Ru-on-Ru(10-15) thermal ALD (pulse sequence: Ru(acac)3, O2, H2), doses: 10 Pa for 2 s then 100 Pa for 10 s then 100 Pa for 10 s, with 5 s purges, acac: acetylacetonate
functional: a mean-field microkinetic model on rev-vdW-DF2 (worse than guessing on published processes)
remark: this model missed its lab check; every site acts as a step edge in the model; the precursor already loosens a ligand as it lands; the model has no sink for the precursor's carbon, so any that stays limits growth; self-limited growth
net Ru atom uptake per ALD cycle at 200 °C: 1.6 atoms/nm²
net Ru atom uptake per ALD cycle at 300 °C: 1.8 atoms/nm²
net Ru atom uptake per ALD cycle at 400 °C: 1.7 atoms/nm²